Computed values

According to r2SCAN+rVV10, a surface Ti atom (bonded to 8 Si, and to F of the adsorbate; level with the adsorbate-free surface's top heavy atom) beside intact adsorbed CHF3 on bare (001) surface of C54-TiSi2 (coverage 0.64 per nm²) (remark: the thin slab distorts; the surface is metastable, as it has a lower form) has a shortest Ti-Si bond distance of 2.54 Å, a longest Ti–Si bond length of 2.90 Å and a Ti–F(ads) bond length of 2.28 Å.